First-principles data

| Formula | System | Functional | Remark | RA_doped − RA_clean [fΩ m²] | AR [fΩ m²] | Mean electron reflectance [%] | Area-normalized Landauer conductance [×10¹⁵ S/m²] |
|---|---|---|---|---|---|---|---|
| P solute at the (11-24)[1-100] STGB in hcp Ru | interstitial, 3.1 solute atoms per nm² | PBEsol + Landauer transport | the same calculation in r2SCAN missed its lab check on pure metals' clean boundaries; may not be converged | -0.106 | 0.636 | 52.7 | 0.8283 |
| Zn at the Σ17 (410)[001] symmetric tilt grain boundary in fcc Cu | substituting for Cu, 3.79 solute atoms per nm² | PBEsol + Landauer transport | the same calculation in r2SCAN missed its lab check on pure metals' clean boundaries; may not be converged | -0.014 | 0.114 | 11.5 | 1.009 |
| B at the grain boundary of a Σ3 (110) twist bicrystal of bcc Mo | interstitial, 4.75 solute atoms per nm² | PBEsol + Landauer transport | the same calculation in r2SCAN missed its lab check on pure metals' clean boundaries; may not be converged | 0.171 | 0.911 | 52.2 | 0.5726 |